Computed values

Sc5SiTe4 [No. 87], ε_biax = +4.5% in the (001) plane by r2SCAN => N(E) within ~0.2 eV of EF 0.621 states/eV per atom, strain energy per atom 33.93 meV/atom, half-trace of the in-plane stress tensor (compression negative) 4.183 GPa
Nb3PtS6Se2 [P3m1] by rev-vdW-DF2 => theoretical bandgap 0.00 eV
Fe3Si2 [No. 166], ε_biax = -0.75% in the (0001) plane by PBEsol => strain along the (0001) plane normal 0.467 %
Cu3Co3Fe2 [No. 115] by LDA => theoretical bandgap 0.00 eV
ZnMn6GeN2 [No. 123] by r2SCAN => magnetization M 2.02 Bohr magnetons per atom
Ni4Fe3 [No. 146] by r²SCAN+rVV10 (remark: doubtful: the average over energy may be far from the value at the Fermi level itself, and can even change the other way) => N(E) within ~0.2 eV of EF 0.795 states/eV per atom
Nb13CuO33 [No. 12], ε_biax = +1.5% in the (100) plane by HSE06 => maximum first-shell bond length around copper 1.815 Å, strain along the (100) plane normal -1.236 %
Al2AgCo6 [No. 69] by PET-OMat-S (machine-learned potential) => bulk modulus K 157 GPa
CdTi2Sc2Sb [No. 107] by PBEsol => average volume per atom 20.5 Å^3/atom
SC16 GaAs [Pa-3], +1% uniaxial strain along [110] by r2SCAN => strain energy per atom 0.767 meV/atom, uniaxial stress σ (positive in tension) 1.188 GPa
Hg4Ag5 [I4/mmm] by PBEsol => average volume per atom 18.7 Å^3/atom
In3AgAs2Te2 [No. 115], applied [001]–[100] shear of +2.25% by PET-OMat-S (machine-learned potential) => strain energy per atom 1.219 meV/atom, σ_shear 0.533 GPa